Calculated properties

FeInGaO₄ in No. 74 by r2SCAN+U => per-atom electron population of the occupied Ga(4s) states 0.5, occupied Ga 4s band center relative to the valence band maximum -7.18 eV, per-atom electron population of the occupied Ga(4p) states 0.8, occupied Ga 4p band center relative to the valence band maximum -5.02 eV, per-atom electron population of the occupied O(2p) states 5.0, occupied O 2p band center relative to the valence band maximum -3.99 eV
C13H10N2O6S in P-1 by r2SCAN+rVV10 => hole effective mass at 15° from [11̄0] 26 m₀, mh at 17° to [001] 36 m₀
KVOF₄ in No. 14 by r2SCAN shifted to the HSE06 gap => direct optical absorption onset E_onset at 1 μm⁻¹ 5.47 eV, theoretical absorption onset relative to the band gap 0.03 eV, direct optical absorption onset E_onset at 10 μm⁻¹ 6.24 eV, α_direct at λ = 589 nm 0.00 per μm, ideal solar conversion efficiency of a 0.5 micron thick PV cell without phonon-assisted absorption 0.0 %
CaCu₆In₆ in No. 71 by DFT (r2SCAN) => Vzz at the Ca nucleus -0.32 ×10²¹ V/m², electric field gradient asymmetry η at the calcium nucleus 0.45, absolute value of eQV_zz/h at the calcium nucleus 0.314 MHz, highest nuclear quadrupole resonance frequency of calcium 0.066 MHz
FrLa(SeO₄)₂ in No. 147 by r2SCAN + SOC => spin splitting of the valence band 0.00 meV, spin-splitting parameter α of the valence band 0.00 eV Å, spin-orbit-induced spin splitting in the conduction band 0.00 meV, conduction-band spin-splitting coefficient α 0.00 eV Å
Cs₄Ag₂AsP in No. 38 by hybrid DFT (HSE06) => theoretical electronic band gap 1.60 eV
FeTh₂Se₅ in No. 15 by DFT (r2SCAN) => rigidity modulus 29.7 GPa, elastic modulus 78.6 GPa, transverse contraction ratio 0.33, density ρ 7.70 g/cc, bulk modulus 73.9 GPa, universal anisotropy index (5G_V/GR + KV/KR − 6) 0.68
La₃RhIrPtSn₃ in No. 174 by DFT (r2SCAN) => E_f -1.02 eV/atom
Ti3Ni2In3 in P-62m by DFT (r2SCAN) => magnetic moment at the Ti site 0.33 μ_B, magnetic moment at the Ni site 0.35 μ_B
Ac₂NpN₂Te₂ in No. 12 by r2SCAN+rVV10 shifted to the HSE06 gap => theoretical absorption onset relative to the band gap 0.00 eV, direct optical absorption onset E_onset at 10 μm⁻¹ 1.11 eV, ideal solar conversion efficiency of a 0.5 micron thick PV cell without phonon-assisted absorption 30.8 %
Sr₂AuZn₃ in No. 69 by DFT (r2SCAN) => Im ε_inter at ħω = 3 eV 3.7, Im ε_inter at ħω = 5 eV 4.0
Ti₁₀GeBi₆ in No. 162 by DFT (r2SCAN) => DOS(EF) (with SOC) 0.62 per eV per atom